Calculated properties

crystal, space group, theory, result, observed
δ-Ni2Al3, P-3m1, r2SCAN, ρ_calc 4.87 g cm⁻³; E_coh per atom 4.66 eV atom⁻¹; DOS at the Fermi level 0.233 per eV per atom, density 4.9 g/cm³
Ba3Ca2O5, Cm, r2SCAN, ρ_calc 5.20 g cm⁻³; energy above the lowest-energy combination of other phases 88 meV/atom; E_coh per atom 5.30 eV atom⁻¹, -
LaMg3N3, Pc, r²SCAN+rVV10, ρ_calc 4.35 g cm⁻³; energy above the lowest-energy combination of other phases 61 meV/atom; E_coh per atom 4.52 eV atom⁻¹, -
SrLa3SbSe4, Cmc21, r2SCAN, ρ_calc 5.32 g cm⁻³; energy above the lowest-energy combination of other phases 65 meV/atom; E_coh per atom 5.03 eV atom⁻¹, -